DFT results

compound	symmetry	theory	result
Ba2CoSbO6	I4/mmm	HSE	largest sphere-integrated Co moment magnitude 3.02 Bohr magnetons; largest sphere-integrated O moment magnitude 0.17 Bohr magnetons
Ba-Mg-Zn compound Ba4MgZn	P4/mmm	r²SCAN	formation energy per atom -0.09 eV/atom
cesium calcium mercury fluoride Cs3Ca2HgF9	P-3m1	r2SCAN+SOC	r²SCAN energy gap with spin-orbit interaction 4.30 eV
La3PO3	C2/m	r²SCAN	shear modulus of elasticity 27.4 GPa; Young's modulus 74.6 GPa; Poisson ratio (ν) 0.36; ρ 5.68 g/cm^3; bulk modulus −V(∂P/∂V) 87.4 GPa; universal anisotropy index A^U 1.3